cubic perovskite barium stannate / derived from r²SCAN, and from the RPA on the lowest face (on RPBE's orbitals, with r²SCAN's relaxation) / Griffith toughness by the RPA: 0.83 MPa √m
TaFeOsAl (F-43m) / derived from r²SCAN, and from the RPA on the lowest face (on RPBE's orbitals, with r²SCAN's relaxation) / Griffith toughness by the RPA: 1.56 MPa √m
magnesium oxide / derived from r²SCAN, and from the RPA on the lowest face (on RPBE's orbitals, with r²SCAN's relaxation) / Griffith toughness by the RPA: 0.82 MPa √m
CuAlHf₂N₄ (P3m1) / derived from r²SCAN, and from the RPA on the lowest face (on RPBE's orbitals, with r²SCAN's relaxation) / Griffith toughness by the RPA: 0.86 MPa √m
delafossite CuAlO2 (R-3m) / derived from r²SCAN, and from the RPA on the lowest face (on RPBE's orbitals, with r²SCAN's relaxation) / Griffith toughness by the RPA: 0.7 MPa √m
Mg₂OS (Pmmn) / derived from r²SCAN, and from the RPA on the lowest face (on RPBE's orbitals, with r²SCAN's relaxation) / Griffith toughness by the RPA: 0.48 MPa √m
Al₂CS (P-4m2) / derived from r²SCAN, and from the RPA on the lowest face (on RPBE's orbitals, with r²SCAN's relaxation) / Griffith toughness by the RPA: 0.73 MPa √m
stishovite (silica) / derived from r²SCAN, and from the RPA on the lowest face (on RPBE's orbitals, with r²SCAN's relaxation) / Griffith toughness by the RPA: 1.22 MPa √m